Task: estimate the DD-PBE0 on HSE06 geometries result for an O_i-Ta_Zr pair in monoclinic ZrO2 in P21/c (charge 0, spin 1/2, about C1 symmetry, nucleus: Zr with 8 O at 2.08 to 2.36 Å, 2.11 Å from the atom with the most spin) (remark: this charge is never the stable one; the isotropic part lacks core polarization).
Answer: ⁹¹Zr anisotropic hyperfine coupling constant b (A∥ = a + 2b) 0.36 MHz

Task: estimate the r2SCAN on HSE06 geometries result for a N_O-Al_Zr pair in ordered Hf0.5Zr0.5O2 in Pc (polar orthorhombic phase, Hf and Zr in alternate (001) planes, charge +3, spin 1/2, on the O site with 1 Hf and 2 Zr at a mean 2.11 Å, about C1 symmetry, nucleus: Zr with 7 O at 2.09 to 2.30 Å, 3.01 Å from the atom with the most spin) (remark: the isotropic part lacks core polarization; in a test radical the isotropic part was over 25% off the all-electron value).
Answer: ⁹¹Zr anisotropic hyperfine coupling constant b (A∥ = a + 2b) -1.13 MHz